Calculated properties

When FeCoB (space group Ima2) is calculated with HSEsol, the volume is 9.0 Å³ per atom.

When LaCoNiAs2 (space group I-4m2) is calculated with PBEsol, the incompressibility is 113 GPa.